Simulation summary

LuPo (space group P6₃/mmc) | r2SCAN+rVV10 (remark: doubtful: it includes the strain energy of another functional's geometry) | heat of formation: -0.8 eV/atom